Calculated properties

We ran r²SCAN on triclinic CuLi6B4O10 in P-1, No. 2 (evaluated at temperature T = 300 K) and found that its ω at 50% κ_ph accumulation is 70 cm-1 and its ω at 90% κ_ph accumulation is 247 cm-1. We ran r²SCAN on hexagonal CoCa6N5 in P6_3/mcm, No. 193 (evaluated at temperature T = 300 K) and found that its cubic force at classical thermal amplitudes (% of harmonic) is 18, its Γ_4ph as a percentage of Γ_total for heat-carrying phonons is 9 and its coherences' conductivity κ_C as a percentage of total lattice thermal conductivity is 10. When negative charge carriers (e⁻) in orthorhombic ZnMg2CaF8 in Cmmm, No. 65 is calculated with r²SCAN + spin-orbit coupling, the S (300 K, doping 1e+18 cm⁻³) is -419 uV/K, the S (300 K, doping 1e+19 cm⁻³) is -227 uV/K and the S (300 K, doping 1e+20 cm⁻³) is -76 uV/K. We ran r²SCAN on L12 Pd3Sc in Pm-3m, No. 221 and found that its one-dimensional r.m.s. amplitude of vibration of scandium atoms at 298 K is 0.081 angstrom and its one-dimensional r.m.s. amplitude of vibration of palladium atoms at 298 K is 0.076 angstrom. When trigonal Na2Al2O7B2 in P-31c, No. 163 is calculated with r²SCAN, the ΔH_f is -2.8 eV per atom. When InSb2S4F in C2/m is calculated with r²SCAN + spin-orbit coupling, the intrinsic thermopower at 900 K with a scattering rate proportional to the density of states is -761 uV/K. We ran r²SCAN on orthorhombic ordered Mg0.5Zn0.5S in Pna2_1, No. 33 (evaluated at temperature T = 600 K) and found that its κ_L along a in a single 100 nm grain is 3.1 W/m-K, its b-axis κ_ph within one 100 nm crystallite is 3.2 W/m-K and its grain-interior phonon thermal conductivity parallel to c at 100 nm grain size is 3.6 W/m-K. When rhombohedral MoCrF6 in R-3, No. 148 (evaluated at temperature T = 600 K) is calculated with r²SCAN+U, the frequency at 50% cumulative lattice thermal conductivity for 100 nm grains is 74 cm-1 and the frequency at 90% cumulative lattice thermal conductivity for 100 nm grains is 248 cm-1. We ran r²SCAN on trigonal Al2SrGe2 in P-3m1, No. 164 and found that its mean coefficient of linear thermal expansion at 100 K is 7.4 10⁻⁶/K, its mean coefficient of linear thermal expansion at 200 K is 10.8 10⁻⁶/K, its mean coefficient of linear thermal expansion at 300 K is 11.8 10⁻⁶/K, its mean coefficient of linear thermal expansion at 400 K is 12.2 10⁻⁶/K, its mean coefficient of linear thermal expansion at 500 K is 12.4 10⁻⁶/K and its mean coefficient of linear thermal expansion at 700 K is 12.6 10⁻⁶/K. When monoclinic Al2Ag2Te3S in C2, No. 5 is calculated with r²SCAN and r²SCAN+rVV10, the electronic part of the relative permittivity (ε_el) is 7.10, the ionic dielectric constant is 2.14, the optical index n is 2.66, the birefringence is 0.065, the below-gap reflectance is 0.206 and the α_e is 35.4 Å³ per formula unit. We ran HSE06 + spin-orbit coupling on negative charge carriers (e⁻) in double perovskite ReBa2NaO6 and found that its maximum PF/τ at 300 K is 13 ×10¹⁰ W/(m K² s), its maximum PF/τ at 600 K is 30 ×10¹⁰ W/(m K² s) and its maximum PF/τ at 900 K is 38 ×10¹⁰ W/(m K² s). We ran r²SCAN on monoclinic SnCoLi2S4 in Pc, No. 7 and found that its total magnetic moment per atom is 0.0 μ_B/atom. We ran r²SCAN on ScTaSi2O8 in I-4m2 and found that its one-dimensional r.m.s. amplitude of vibration of scandium atoms at 298 K is 0.057 angstrom, its one-dimensional r.m.s. amplitude of vibration of tantalum atoms at 298 K is 0.047 angstrom, its one-dimensional r.m.s. amplitude of vibration of silicon atoms at 298 K is 0.053 angstrom and its one-dimensional r.m.s. amplitude of vibration of oxygen atoms at 298 K is 0.072 angstrom. When cubic ordered Cd0.75Zn0.25Te in P-43m, No. 215 is calculated with r²SCAN+rVV10, the one-dimensional r.m.s. amplitude of vibration of cadmium atoms at 0 K is 0.048 angstrom, the one-dimensional r.m.s. amplitude of vibration of zinc atoms at 0 K is 0.052 angstrom and the one-dimensional r.m.s. amplitude of vibration of tellurium atoms at 0 K is 0.042 angstrom. When tetragonal SnFeCu2S4 in P-42m, No. 111 is calculated with r²SCAN, the phonon band centre is 199 cm-1, the Debye temperature from the mean phonon frequency is 382 K, the largest phonon band gap is 74 cm-1, the ZPVE is 37.1 meV atom⁻¹ and the specific heat capacity at constant volume c_V (T = 298 K) is 0.423 kJ/(kg K). We ran r²SCAN on tetragonal AgCaTeF in P4/nmm, No. 129 and found that its Δa/a (%) per 1% ΔV/V is 0.29 and its percent change in lattice parameter c per 1% change in volume is 0.42.